| Compound | Space group | System | Functional | Remark | Density of states N(E) averaged over approximately E_F ± 0.4 eV [states/eV per atom] | Spin polarization near the Fermi level [%] |
|---|---|---|---|---|---|---|
| IrCoGe2 | #225 | Ga-on-Ge substitution (Ga_Ge), on 1 of 16 sublattice sites | BEEF-vdW | doubtful: the average over energy may be far from the value at the Fermi level itself, and can even change the other way | 0.554 | -18.22 |